Simulation summary

Crystal & Space group & Case & Method & Remark & ΔE$_{sub}$ [eV] \\
\hline
WMo3S2Se6 & Pm & V substituting for Mo (site 2 of 3), 1 in 6 & DFT (PBEsol) & doubtful: it includes the strain energy of another functional's geometry & -0.02 \\
tetragonal YZrN$_2$ & No. 123 & In dopant on an Y site, 1 in 8 & r2SCAN meta-GGA & - & 4.59 \\